According to DFT (LDA), Al3Fe3Mn2 (Immm, no. 71) has a theoretical band gap of 0.00 eV.

According to DFT-PBEsol, Hf6PtSe2 (P-62m) has a theoretical band gap of 0.00 eV.

At the HISS level, ordered CdS0.5Se0.5 (010) (Pmmn, no. 59) (11.0 Å film) shows a theoretical band gap of 1.21 eV.

At the HSE06+D3 level, a two-dimensional (2D) nanosheet of Al2Mg2Se5 (P-3m1, no. 164) (2 layers) shows a theoretical band gap of 2.25 eV.

At the r2SCAN+SOC level, the (100) surface of HfPt2Cu (I4/mmm) (4.0 Å film) shows a theoretical band gap of 0.00 eV.

According to SG4, Al2Ti (Pmmn, no. 59) has a theoretical band gap of 0.00 eV.

According to DFT (r2SCAN), Sr3P2 (10-10) (P-3m1, no. 164) (17.6 Å film) has a theoretical band gap of 0.35 eV.

At the hybrid DFT (HSE06) level, Sn2Ga3PtCa3 (10-10) (P-62m, no. 189) (6.2 Å film) shows a theoretical band gap of 0.00 eV.

At the DFT (r2SCAN) level, Zr2C (11-20) (R-3m, no. 166) (6.6 Å film) shows a theoretical band gap of 0.00 eV.

According to HSE06+D3(BJ), a two-dimensional (2D) nanosheet of PdTeI2 (P21/m, no. 11) (1 layer) has a theoretical band gap of 0.77 eV.

According to hybrid DFT (HSE06), the (110) surface of CoPtCu (I4mm) (11.3 Å film) has a theoretical band gap of 0.00 eV.

At the rev-vdW-DF2 level, a two-dimensional (2D) nanosheet of CaHI (P4/nmm, no. 129) (2 layers) shows a theoretical band gap of 3.53 eV.

According to r2SCANh, Mg2Cd2HgSeTe4 (C2) has a theoretical band gap of 1.92 eV.

According to hybrid DFT (HSE06), AuSrSbTe3 (010) (P21/m, no. 11) (4.4 Å film) has a theoretical band gap of 1.43 eV.

At the HSEsol level, a (0001) film of V4Mo (about 9 Å thick ({111} on the underlying cubic axes), with Nb for the outermost V) shows a theoretical band gap of 0.00 eV.

According to HSE12, Sc3Rh4Cu (R-3m) has a theoretical band gap of 0.00 eV.

At the DFT (r2SCAN) level, ordered Cs0.2Rb0.8I (R-3m, no. 166) shows a theoretical band gap of 4.44 eV.

According to GW (G₀W₀@r2SCAN), ordered Hf0.25Ti2.75N4 (Pm, no. 6) has a theoretical band gap of 0.97 eV.

At the DFT (LDA) level, Sc8Y (I4/mmm, no. 139) shows a theoretical band gap of 0.00 eV.

According to hybrid DFT (HSE06), AlIn2As3 (P63mc, no. 186) has a theoretical band gap of 0.98 eV.

According to rev-vdW-DF2, ordered Al1.5In0.5Se5 (P1, no. 1) has a theoretical band gap of 1.23 eV.

At the rVV10 level, a two-dimensional (2D) nanosheet of V2O5 (P21/c, no. 14) (1 layer) shows a theoretical band gap of 2.30 eV. Experimentally, bulk V2O5 (Pmmn) has a band gap of 2.23 eV.

According to DFT-PBEsol, a slab model of the (0001) surface of Pb3Ba (about 14 Å thick, with In for the outermost Pb) has a theoretical band gap of 0.00 eV.

According to WC, alpha′-InAg3 (311) (3.7 Å film) has a theoretical band gap of 0.00 eV.

According to hybrid DFT (HSE06), Ga2AlZr6N3 (C2/m, no. 12) has a theoretical band gap of 0.00 eV.

At the hybrid DFT (HSE06) level, ZnCuAuRh (110) (F-43m, no. 216) (10.6 Å film) shows a theoretical band gap of 0.00 eV.

According to hybrid DFT (HSE06), AgAuMgBa (11-20) (R3m, no. 160) (4.7 Å film) has a theoretical band gap of 0.00 eV.

At the hybrid DFT (HSE06) level, BiMgS2Br (100) (C2/m, no. 12) (6.3 Å film) shows a theoretical band gap of 2.10 eV.

According to BEEF-vdW, InPdGd (10-10) (P-62m, no. 189) (6.6 Å film) has a theoretical band gap of 0.00 eV.

At the HISS level, FeMnAs (P-62m, no. 189) shows a theoretical band gap of 0.00 eV.

At the hybrid DFT (HSE06) level, Al5Ni2Ti (100) (I4/mmm, no. 139) (3.9 Å film) shows a theoretical band gap of 0.00 eV.

At the hybrid DFT (HSE06) level, GaIn2Te2Se (100) (I4mm, no. 107) (8.4 Å film) shows a theoretical band gap of 0.00 eV.